First-principles data

Formula	Space group	Functional	Interband ε2 (3 eV)	Interband ε2 (5 eV)
InNScZr₂	P4/mmm	r²SCAN	18	6.7